According to r2SCAN+rVV10, 3R-AgAlO2 has a shear modulus of elasticity of 63 GPa and a modulus of elasticity in tension of 169 GPa. According to DFT-r2SCAN, Hf2AlN MAX phase has a shear modulus of elasticity of 121 GPa and a modulus of elasticity in tension of 291 GPa. According to DFT-r2SCAN, monoclinic AgRuTe4 [P2/m, No. 10] has a shear modulus of elasticity of 19 GPa and a modulus of elasticity in tension of 50 GPa. According to r2SCAN+rVV10, tetragonal RbCuTe2 [P4/nmm, No. 129] has a shear modulus of elasticity of 13 GPa and a modulus of elasticity in tension of 34 GPa. At the DFT-r2SCAN level, ZrNbSi [Pnma] shows a shear modulus of elasticity of 93 GPa and a modulus of elasticity in tension of 233 GPa. At the r2SCAN+rVV10 level, tetragonal CuHg2GaSe4 [I-42m, No. 121] shows a shear modulus of elasticity of 19 GPa and a modulus of elasticity in tension of 51 GPa. According to DFT-PBEsol, tetragonal HfTa2N [P4/nmm, No. 129] has a shear modulus of elasticity of 82 GPa and a modulus of elasticity in tension of 220 GPa. According to DFT-r2SCAN, HfRhSi [Pnma] has a shear modulus of elasticity of 108 GPa and a modulus of elasticity in tension of 276 GPa. According to DFT-r2SCAN, Gd3ScO6 [Ia-3] has a shear modulus of elasticity of 63 GPa and a modulus of elasticity in tension of 164 GPa. According to DFT-r2SCAN, monoclinic Ca2Al3Ge [Cm, No. 8] has a shear modulus of elasticity of 33 GPa and a modulus of elasticity in tension of 83 GPa. According to DFT-r2SCAN, monoclinic SmNbO4 [C2/c, No. 15] has a shear modulus of elasticity of 57 GPa and a modulus of elasticity in tension of 151 GPa. At the r2SCAN+rVV10 level, monoclinic RbCOF3 [P2_1/c, No. 14] shows a shear modulus of elasticity of 7 GPa and a modulus of elasticity in tension of 18 GPa. According to DFT-r2SCAN, tetragonal Ba12V4O19 [P4/m, No. 83] has a shear modulus of elasticity of 35 GPa and a modulus of elasticity in tension of 91 GPa. At the DFT-r2SCAN level, hexagonal Cr2GaC [P6_3/mmc, No. 194] shows a shear modulus of elasticity of 95 GPa and a modulus of elasticity in tension of 234 GPa. According to DFT-r2SCAN, orthorhombic HfTaN3 [Pnma, No. 62] has a shear modulus of elasticity of 155 GPa and a modulus of elasticity in tension of 395 GPa. At the r2SCAN+rVV10 level, Ba2TeF2 [I4/mmm] shows a shear modulus of elasticity of 23 GPa and a modulus of elasticity in tension of 58 GPa.